crystal & symmetry & method & result \\
\hline
Ba2Ga3Ge5 & P-4m2, no. 115 & DFT (r2SCAN) & Vzz at the Ba nucleus -1.25 ×10²¹ V/m²; EFG asymmetry parameter η at the Ba site 0.49; magnitude of e²qQ/h at the Ba site 7.14 MHz; maximum barium nuclear quadrupole resonance (NQR) frequency 3.71 MHz \\
Ba5Ga2As & I4/mcm, no. 140 & DFT (r2SCAN) & Vzz at the As nucleus 3.96 ×10²¹ V/m²; EFG asymmetry parameter η at the As site 0.00; magnitude of e²qQ/h at the As site 29.8 MHz; maximum arsenic nuclear quadrupole resonance (NQR) frequency 14.9 MHz \\
Rb2CdCr2O8·2H2O & P-1, no. 2 & DFT (r2SCAN) & Vzz at the Cd nucleus 0.96 ×10²¹ V/m²; EFG asymmetry parameter η at the Cd site 0.45 \\
Ce2HTe2F & P-6m2 & DFT (r2SCAN) & Vzz at the F nucleus -5.66 ×10²¹ V/m²; EFG asymmetry parameter η at the F site 0.00 \\
AsPO5 & C2/c, no. 15 & DFT (r2SCAN) & Vzz at the As nucleus -12.5 ×10²¹ V/m²; EFG asymmetry parameter η at the As site 0.69; magnitude of e²qQ/h at the As site 93.6 MHz; maximum arsenic nuclear quadrupole resonance (NQR) frequency 50.4 MHz; Vzz at the P nucleus 1.51 ×10²¹ V/m²; EFG asymmetry parameter η at the P site 0.07 \\
BiFeSbO6 & P312 & r²SCAN+U & Vzz at the Bi nucleus -5.89 ×10²¹ V/m²; EFG asymmetry parameter η at the Bi site 0.00; magnitude of e²qQ/h at the Bi site 60.1 MHz; maximum bismuth nuclear quadrupole resonance (NQR) frequency 10.0 MHz; Vzz at the Fe nucleus 2.37 ×10²¹ V/m²; EFG asymmetry parameter η at the Fe site 0.00 \\
InGa4Al & C2/m, no. 12 & DFT (r2SCAN) & Vzz at the In nucleus 2.30 ×10²¹ V/m²; EFG asymmetry parameter η at the In site 0.29; magnitude of e²qQ/h at the In site 42.9 MHz; maximum indium nuclear quadrupole resonance (NQR) frequency 7.09 MHz; Vzz at the Al nucleus 0.29 ×10²¹ V/m²; EFG asymmetry parameter η at the Al site 0.99 \\
Ta6W5Al & Immm, no. 71 & DFT (r2SCAN) & Vzz at the Al nucleus 0.23 ×10²¹ V/m²; EFG asymmetry parameter η at the Al site 0.75; magnitude of e²qQ/h at the Al site 0.830 MHz; maximum aluminum nuclear quadrupole resonance (NQR) frequency 0.229 MHz \\
Li3Ca2TaO6 & C2/m, no. 12 & DFT (r2SCAN) & Vzz at the Ca nucleus 2.35 ×10²¹ V/m²; EFG asymmetry parameter η at the Ca site 0.14; magnitude of e²qQ/h at the Ca site 2.32 MHz; maximum calcium nuclear quadrupole resonance (NQR) frequency 0.496 MHz; Vzz at the Ta nucleus 4.01 ×10²¹ V/m²; EFG asymmetry parameter η at the Ta site 0.85 \\
PbBiBr5 & P21/m, no. 11 & r²SCAN+rVV10 & Vzz at the Pb nucleus 7.44 ×10²¹ V/m²; EFG asymmetry parameter η at the Pb site 0.08; Vzz at the Bi nucleus -8.01 ×10²¹ V/m²; EFG asymmetry parameter η at the Bi site 0.65; magnitude of e²qQ/h at the Bi site 81.7 MHz; maximum bismuth nuclear quadrupole resonance (NQR) frequency 13.1 MHz \\
C22H16N6O10Zn & P-1 & r²SCAN+rVV10 & Vzz at the Zn nucleus 4.16 ×10²¹ V/m²; EFG asymmetry parameter η at the Zn site 0.29; magnitude of e²qQ/h at the Zn site 12.3 MHz; maximum zinc nuclear quadrupole resonance (NQR) frequency 3.62 MHz \\
K3NaSn3Se8 & P4/nbm, no. 125 & r²SCAN+rVV10 & Vzz at the Na nucleus -0.44 ×10²¹ V/m²; EFG asymmetry parameter η at the Na site 0.00; magnitude of e²qQ/h at the Na site 1.11 MHz; maximum sodium nuclear quadrupole resonance (NQR) frequency 0.555 MHz \\
TaVMo & P4/nmm, no. 129 & DFT (r2SCAN) & Vzz at the Ta nucleus 3.70 ×10²¹ V/m²; EFG asymmetry parameter η at the Ta site 0.00; magnitude of e²qQ/h at the Ta site 283 MHz; maximum tantalum nuclear quadrupole resonance (NQR) frequency 60.7 MHz; Vzz at the V nucleus -1.29 ×10²¹ V/m²; EFG asymmetry parameter η at the V site 0.00 \\
BaSi2 & P4332, no. 212 & DFT (r2SCAN) & Vzz at the Ba nucleus 3.08 ×10²¹ V/m²; EFG asymmetry parameter η at the Ba site 0.00; magnitude of e²qQ/h at the Ba site 17.6 MHz; maximum barium nuclear quadrupole resonance (NQR) frequency 8.78 MHz; Vzz at the Si nucleus -4.79 ×10²¹ V/m²; EFG asymmetry parameter η at the Si site 0.00 \\
TaMo3B2C2 & Amm2 & DFT (r2SCAN) & Vzz at the Ta nucleus 22.6 ×10²¹ V/m²; EFG asymmetry parameter η at the Ta site 0.01; magnitude of e²qQ/h at the Ta site 1730 MHz; maximum tantalum nuclear quadrupole resonance (NQR) frequency 371 MHz \\
LiTlIBr & P63mc, no. 186 & r²SCAN+rVV10 & Vzz at the I nucleus -3.05 ×10²¹ V/m²; EFG asymmetry parameter η at the I site 0.00; magnitude of e²qQ/h at the I site 50.7 MHz; maximum iodine nuclear quadrupole resonance (NQR) frequency 15.2 MHz; Vzz at the Br nucleus 4.34 ×10²¹ V/m²; EFG asymmetry parameter η at the Br site 0.00 \\